Computed values

DFT-PBEsol predicts that Ta4Mo3Ir [Pmmm] has a G_VRH of 106.1 GPa, a Young's modulus E in the Hill approximation of 280.3 GPa and a Poisson's ratio νH in the Hill approximation of 0.321. MACE-MPA-0+D3(BJ) (machine-learned potential) predicts that CdHg₂S₃ [Cc] has a G_VRH of 12.83 GPa, a Young's modulus E in the Hill approximation of 35.76 GPa, an ω_max(Γ) of the simulation cell of 280.4 1/cm, a Poisson's ratio νH in the Hill approximation of 0.394, a polycrystalline P-wave velocity of 3.349 km s⁻¹ and an isotropic aggregate VS of 1.401 km s⁻¹. hybrid DFT (HSE06) predicts that ordered YSe₁.₅S₀.₅ [P1] has a G_VRH of 26.63 GPa, a Young's modulus E in the Hill approximation of 70.39 GPa, a mixing enthalpy with respect to C2/m YS₂ and C2/m YSe₂ of 19.39 meV/atom, a Poisson's ratio νH in the Hill approximation of 0.322, a polycrystalline P-wave velocity of 4.572 km s⁻¹ and an isotropic aggregate VS of 2.345 km s⁻¹. DFT-PBEsol gives BNbO₄ [F-43m] a G_VRH of 35.00 GPa, a Young's modulus E in the Hill approximation of 96.54 GPa, an elastic constant C11 of 165.1 GPa, an elastic constant C12 of 117.0 GPa and an elastic constant C44 of 45.00 GPa. PET-OMat-S (machine-learned potential) predicts that GaScInN₃ [Cc] has a G_VRH of 56.83 GPa, a Young's modulus E in the Hill approximation of 149.6 GPa, an ω_max(Γ) of the simulation cell of 601.4 1/cm, a mixing enthalpy with respect to Imm2 GaIn₂N₃ and Imm2 GaSc₂N₃ of 3.781 meV/atom, a Poisson's ratio νH in the Hill approximation of 0.317 and a polycrystalline P-wave velocity of 6.306 km s⁻¹. HISS gives hexagonal La2O3 [P-3m1] a G_VRH of 46.09 GPa, a Young's modulus E in the Hill approximation of 123.5 GPa, an elastic constant C11 of 227.0 GPa, an elastic constant C12 of 132.8 GPa, an elastic constant C13 of 87.87 GPa and an elastic constant C33 of 143.6 GPa. SevenNet-l3i5 (machine-learned potential) predicts that ordered InAs₀.₄Sb₀.₆ [Cm] has a G_VRH of 15.19 GPa, a Young's modulus E in the Hill approximation of 40.54 GPa, a Poisson's ratio νH in the Hill approximation of 0.334, a calculated Vickers hardness (empirical relation) of 2.294 GPa, a polycrystalline P-wave velocity of 3.370 km s⁻¹ and an isotropic aggregate VS of 1.682 km s⁻¹. MACE-MPA-0 (machine-learned potential) predicts that Ni₄CuAg₂ [Cmcm] has a G_VRH of 57.68 GPa, a Young's modulus E in the Hill approximation of 152.2 GPa, an ω_max(Γ) of the simulation cell of 241.2 1/cm, a mixing enthalpy with respect to I4/mmm Ni₄Cu₃ and I4/mmm Ni₄Ag₃ of 33.49 meV/atom, a Poisson's ratio νH in the Hill approximation of 0.319 and a polycrystalline P-wave velocity of 4.832 km s⁻¹. PET-OMAD-S (machine-learned potential) gives LiAl₅S₄Se₄ [P-42m] a G_VRH of 24.33 GPa, a Young's modulus E in the Hill approximation of 60.05 GPa, an elastic constant C11 of 68.55 GPa, an elastic constant C12 of 40.45 GPa, an elastic constant C13 of 21.76 GPa and an elastic constant C33 of 47.44 GPa. PET-MAD-S 1.6 (machine-learned potential) gives Sn5CdTe6 [C2/m] a G_VRH of 19.74 GPa, a Young's modulus E in the Hill approximation of 50.75 GPa, an ω_max(Γ) of the simulation cell of 118.6 1/cm, a Poisson's ratio νH in the Hill approximation of 0.285, a polycrystalline P-wave velocity of 3.202 km s⁻¹ and an isotropic aggregate VS of 1.755 km s⁻¹. MACE-MPA-0 (machine-learned potential) predicts that Ca4Ru2CoIrSn8 [Cm] has a G_VRH of 29.54 GPa, a Young's modulus E in the Hill approximation of 77.18 GPa, an ω_max(Γ) of the simulation cell of 188.5 1/cm, a mixing enthalpy with respect to Amm2 Ca₂RuIrSn₄ and Amm2 Ca₂RuCoSn₄ of -0.033 meV/atom, a Poisson's ratio νH in the Hill approximation of 0.306 and a polycrystalline P-wave velocity of 3.812 km s⁻¹. SevenNet-l3i5+D3(BJ) (machine-learned potential) gives Ca₄Bi₃SbSe₈F₄ [I4mm] a G_VRH of 18.87 GPa, a Young's modulus E in the Hill approximation of 51.02 GPa, an ω_max(Γ) of the simulation cell of 327.1 1/cm, a mixing enthalpy with respect to P4/nmm CaBiSe₂F and P4/nmm CaSbSe₂F of 1.185 meV/atom, a Poisson's ratio νH in the Hill approximation of 0.352 and a polycrystalline P-wave velocity of 3.765 km s⁻¹. hybrid DFT (HSE06) gives ordered CdSiP₁.₅As₀.₅ [C2] a G_VRH of 41.41 GPa, a Young's modulus E in the Hill approximation of 106.0 GPa, a Poisson's ratio νH in the Hill approximation of 0.279, a polycrystalline P-wave velocity of 5.631 km s⁻¹, an isotropic aggregate VS of 3.116 km s⁻¹ and a Debye temperature (elastic) of 369.8 K. MACE-MPA-0 (machine-learned potential) predicts that V₄In₂CN [P-3m1] has a G_VRH of 62.96 GPa, a Young's modulus E in the Hill approximation of 164.1 GPa, an elastic constant C11 of 238.7 GPa, an elastic constant C12 of 90.56 GPa, an elastic constant C13 of 82.31 GPa and an elastic constant C33 of 265.3 GPa. PET-OMat-S (machine-learned potential) predicts that ordered In₀.₈Al₀.₂As₀.₆Sb₀.₄ [R3m] has a G_VRH of 21.65 GPa, a Young's modulus E in the Hill approximation of 55.93 GPa, an elastic constant C11 of 75.97 GPa, an elastic constant C12 of 29.44 GPa, an elastic constant C13 of 26.41 GPa and an elastic constant C33 of 86.29 GPa. DFT-PBEsol predicts that ordered Ba₀.₅Sr₀.₂₅Ca₀.₂₅S [Cmmm] has a G_VRH of 29.86 GPa, a Young's modulus E in the Hill approximation of 74.88 GPa, a mixing enthalpy with respect to Cmmm Sr₃CaS₄ and Cmmm Ba₃CaS₄ of 39.08 meV/atom, a Poisson's ratio νH in the Hill approximation of 0.254, a polycrystalline P-wave velocity of 4.844 km s⁻¹ and an isotropic aggregate VS of 2.783 km s⁻¹.